Computed values

[r²SCAN+SOC] Ag₂SSiTe₃Zn (Cm): electron effective mass = 0.12 m_0
[DFT-PBEsol] As₂GaInO₈ (P1̄): electron effective mass = 0.22 m_0
[DFT-r2SCAN] In₂P₂Sr (R3̄m): electron effective mass = 0.10 m_0
[HISS] Al₃GaO₁₂Y₄ (P1̄): electron effective mass = 1.44 m_0
[rVV10+U] CaCd₂Te₄Zn (R3m): electron effective mass = 0.09 m_0
[GFN1-xTB (tight binding)] Ag₂BeBr₄ (I4̄2m): electron effective mass = 0.58 m_0
[DFT-r2SCAN] BrClCsHgI (P2₁/m): electron effective mass = 0.57 m_0
[DFT-r2SCAN] Ag₄ClI₃ (Pm3̄m): electron effective mass = 0.31 m_0
[DFT-r2SCAN] Cs2SrZnI2Br4 (I4/mmm): electron effective mass = 0.34 m_0
[rVV10] TeAsI (P3m1): electron effective mass = 0.89 m_0
[DFT (LDA)] BInN₂ (P4̄m2): electron effective mass = 0.17 m_0
[DFT-r2SCAN] LiBTiO4 (I-4): electron effective mass = 3.19 m_0